DFT-LDA run on Pt3PdGeSi3 (space group Pm) (remark: doubtful: it includes the strain energy of another functional's geometry) finished: ΔEf = -0.6 eV atom⁻¹
DFT (PBE) run on Pb2SnGeCl8 (space group Pm) finished: ΔEf = -1.1 eV atom⁻¹
MACE-MPA-0+D3(BJ) (machine-learned potential) run on GePbN2O (space group #8) finished: ΔEf = -0.1 eV atom⁻¹
DFT (PBE) run on MgCuAs (space group #129) finished: ΔEf = -0.3 eV atom⁻¹
rev-vdW-DF2 run on Sb2SeTe2 (space group Cm) finished: ΔEf = -0.2 eV atom⁻¹
PET-MAD-S 1.6+D3(BJ) (machine-learned potential) run on vacancy-ordered double perovskite Rb2SnCl6 (space group #225) finished: ΔEf = -1.8 eV atom⁻¹; vs lab value: formation enthalpy -1529 kJ/mol (single crystal, 298 K)
PBE+D3(BJ) run on In5P2As3 (space group #44) finished: ΔEf = -0.2 eV atom⁻¹
MACE-MPA-0 (machine-learned potential) run on Y3Fe2 (space group #176) finished: ΔEf = 0.1 eV atom⁻¹
DFT-LDA run on CoNiGeSi (space group #26) (remark: doubtful: it includes the strain energy of another functional's geometry) finished: ΔEf = -0.5 eV atom⁻¹
PBE+D3(BJ) run on W2Se3Te (space group #12) finished: ΔEf = -0.4 eV atom⁻¹
PBE+D4 run on KTlCl2 (space group #164) (remark: doubtful: it includes the strain energy of another functional's geometry) finished: ΔEf = -1.5 eV atom⁻¹
PBE+D4 run on GaAl3PAs3 (space group Amm2) finished: ΔEf = -0.4 eV atom⁻¹